Calculated properties

At the GLLB-SC level, Ge1 N4 Sn1 Zn2 (Pc) shows a hole mass (harmonic mean over directions) of 0.374 m_e.